Crystal & System & Functional & Remark & Surface stress along the cell's 7.29 Å edge (positive if tensile) [N/m] & Surface stress perpendicular to the cell's 7.29 Å edge (positive if tensile) [N/m] & Magnitude of the shear surface stress along the cell's 7.29 Å edge [N/m] \\
\hline
freestanding (111)-oriented monoclinic Hf₀.₅Zr₀.₅O₂ (P21/c) thin film with a thickness of 5 cation layers & Hf planes alternating with Zr planes, H₂O coverage: 5 per 49 Å² cell on each face & r²SCAN+rVV10 & not checked against measurements & 0.15 & -0.88 & 0.70 \\